WZ aluminium arsenide, -2% biaxial strain in the (10-10) plane
functional: PBE
elastic strain energy: 8.507 meV atom⁻¹
average in-plane normal stress (+ tensile, − compressive): -2.926 GPa

cubic BaF2 in Fm-3m, -3% biaxial strain in the (110) plane
functional: PW91
elastic strain energy: 12.18 meV atom⁻¹
average in-plane normal stress (+ tensile, − compressive): -3.009 GPa

ZnSe (zinc monoselenide) in P4/nmm, +3% biaxial strain in the (001) plane, other dimensions held
functional: revPBE+D3(BJ)
elastic strain energy: 12.51 meV atom⁻¹
average in-plane normal stress (+ tensile, − compressive): 3.058 GPa

HfSiO4 in Cmmm, +2.4% biaxial strain in the (100) plane, other dimensions held
functional: PBE
elastic strain energy: 19.10 meV atom⁻¹
average in-plane normal stress (+ tensile, − compressive): 12.09 GPa

Ga5Al3N8 in Cm, +2% uniaxial strain along [001]
functional: PET-OMat-S (machine-learned potential)
elastic strain energy: 3.713 meV atom⁻¹
uniaxial tensile stress (negative in compression): 5.249 GPa

Pb2SnTiO6 in Pmm2, +2.25% shear strain between [100] and [001]
functional: PBE
elastic strain energy: 0.533 meV atom⁻¹
tangential stress: 0.531 GPa

Pt4SSe4Te3 in Pm, +2.4% shear strain between [010] and [001]
functional: r²SCAN+D3(BJ)
elastic strain energy: 1.205 meV atom⁻¹
tangential stress: 0.727 GPa

CeHf3Si4 in Pm, -1% uniaxial strain along [100]
functional: SevenNet-l3i5 (machine-learned potential)
elastic strain energy: 1.050 meV atom⁻¹
uniaxial tensile stress (negative in compression): -1.828 GPa

GaAlP2 in P-4m2, +2% biaxial strain in the (001) plane
functional: r²SCAN
elastic strain energy: 6.898 meV atom⁻¹
average in-plane normal stress (+ tensile, − compressive): 2.726 GPa

ScInAl2N4 in P3m1, -3% biaxial strain in the (10-10) plane
functional: PBEsol
elastic strain energy: 19.94 meV atom⁻¹
average in-plane normal stress (+ tensile, − compressive): -8.471 GPa

BaSr2Ti3O9 in P-3m1, +1.5% biaxial strain in the (0001) plane
functional: SevenNet-l3i5 (machine-learned potential)
elastic strain energy: 5.823 meV atom⁻¹
average in-plane normal stress (+ tensile, − compressive): 4.865 GPa

AlB3Sb4 in P-43m, +4.5% shear strain between [001] and [110]
functional: RPBE+D3(BJ)
remark: doubtful: it includes the strain energy of another functional's geometry
elastic strain energy: 7.175 meV atom⁻¹